DFT results

* Bi2 La3 Te1 (010) (Immm): r2SCAN surface formation energy 0.50 J/m2
* calcium ferrite (CaFe₂O₄) (Pnma), (110)-oriented surface: r²SCAN+U+rVV10 surface formation energy 1.59 J/m2
* Li1 Nb1 Ni1 O4 (110) (P4₃22): r2SCAN (remark: may be polar) surface formation energy 1.10 J/m2
* Cd1 Ni2 Sr1 (001) (Pmma), non-spin-polarized: PBEsol surface formation energy 0.54 J/m2
* Ag1 P1 Se1 (011) (Pnma): r2SCAN surface formation energy 0.26 J/m2
* La3 O6 V1 (201) (Cmc2₁): r2SCAN surface formation energy 0.93 J/m2
* Al1 As1 F1 Na1 O4 (100) (C2/c): r2SCAN surface formation energy 0.77 J/m2
* Mg18 S18 Se18 Sn1 Zn17 (10-10) (P3m1): r2SCAN surface formation energy 0.42 J/m2